Calculations on the reaction [RuCl2(CO)3]2(g) + 5/3 Si3H8(g) → Ru2Si3(s) + 2 SiCl2(g) + 6 CO(g) + 20/3 H2(g) with CCSD(T) with measured sublimation enthalpies and rev-vdW-DF2's formation energy of the solid yield a reaction enthalpy at 298 K of -0.16 eV. Calculations on the (111) surface of ZrSi2 [Cmcm] (outer planes as cut: Si/Zr/Zr/Si at depths of 0.0/0.1/0.9/1.0 Å, axes: 3.7 × 14.8 × 3.7 Å) with optB88-vdW//rev-vdW-DF2 (remark: not checked against measurements) yield a work function of 4.14 eV. In the lab, ZrSi2 (Cmcm) shows a work function of 4.1 eV. With LDA on rescaled PBEsol geometries, we obtain for the step along [1-11] on the (110) surface of NiAl [Pm-3m] (unreconstructed, one layer high) (remark: the same calculation in r2SCAN+rVV10 missed its lab check) a ratio of step energies (this one's per length to that of the step along [001]) of 1.52 and a step formation energy per length (extrapolated to an isolated step from terraces 5.8 to 12.9 Å wide) of 140.2 meV/Å. Calculations on the reaction Ir(MeCp)(chd)* → Ir(cyclo[C(CH2)CHCHCHCH])(chd)* + H* on Ir(111) precovered with 3.7 NH per nm² (1.61 nm² cell, chd: 1,3-cyclohexadiene) with RPBE//rev-vdW-DF2 (remark: the search may have missed a lower arrangement of the layer; the reactant is unbound in this method, so this means little) yield an activation barrier from the adsorbed reactant of 1.31 eV.